{"compound": "SrAu4ZnIn (100) surface", "space_group": "I-4m2", "system": "10.6 Å film", "method": "DFT-PBEsol", "surface formation energy [J/m²]": 0.94}
{"compound": "B6N3P2As", "space_group": "P3m1", "system": "neutral N vacancy (site 2 of 3), 48-atom cell", "method": "DFT-PBEsol", "near-Fermi-level density of states (DOS, window half-width ≈ 0.4 eV) [states/eV per atom]": 0.092}
{"compound": "MgZnGe3O8", "space_group": "Cm", "method": "DFT-PBEsol", "E_f [eV/atom]": -1.87}
{"compound": "HfVO4", "space_group": "Pmmm", "method": "DFT (LDA)", "near-Fermi-level density of states (DOS, window half-width ≈ 0.4 eV) [states/eV per atom]": 0.423, "near-E_F spin polarization [%]": 96.24, "maximum spin magnetic moment on a single atom [μ_B]": 1.052}
{"compound": "L12 Pt3Ag", "system": "platinum-site molybdenum (MoPt), 1 in 24", "method": "r²SCAN-L", "near-Fermi-level density of states (DOS, window half-width ≈ 0.4 eV) [states/eV per atom]": 0.795}
{"compound": "Hf6MnP2", "space_group": "P-62m", "method": "DFT-HSE06", "net magnetization [Bohr magnetons per atom]": 0.34}
{"compound": "Ca2Pd3Au", "space_group": "R-3m", "method": "rMS-RPBEl", "near-Fermi-level density of states (DOS, window half-width ≈ 0.4 eV) [states/eV per atom]": 0.447}
{"compound": "Hf6PtSe2 (10-10) surface", "space_group": "P-62m", "system": "6.4 Å film", "method": "DFT-r2SCAN", "average nearest-neighbour interatomic distance [Å]": 2.763, "distance between the top and bottom atomic planes of the slab [Å]": 4.796, "shortest interatomic contact [Å]": 2.658}
{"compound": "HfNiGe (110) surface", "space_group": "F-43m", "system": "8.2 Å film", "method": "HSE03", "E_vac − E_CBM [eV]": 3.83}
{"compound": "ordered PbS0.8Te0.2 (010) surface", "space_group": "Immm", "system": "12.1 Å film", "method": "DFT-r2SCAN", "ionization potential (IP) [eV]": 4.54}
{"compound": "AlB3N4 (11-20) surface", "space_group": "R3m", "system": "5.4 Å film", "method": "DFT-HSE06", "average nearest-neighbour interatomic distance [Å]": 1.470, "distance between the top and bottom atomic planes of the slab [Å]": 4.875, "shortest interatomic contact [Å]": 1.396}
{"compound": "TaNb2VN4 (11-20) surface", "space_group": "P-6m2", "system": "5.8 Å film", "method": "DFT-HSE06", "remark": "doubtful", "net magnetization [Bohr magnetons per atom]": 0.21}